fluorinated monoclinic ZrO2(-111), with 18.0 F per nm², reaction Zr* + 4 F* + Hacac(g) → Zr vacancy + ZrF3(acac)(g) + HF(g) at a top Zr atom (originally bonded to 6 F; already out on the surface, 6.4 Å from its lattice site), in a rebuilt form of the surface, 1.33 nm² cell
functional: r2SCAN+rVV10
remark: this method missed its lab check on which materials etch; the surface has many rebuilt forms, and lower ones may exist; the surface is metastable, as it has a lower form
overall energy of reaction per atom etched: 2.30 eV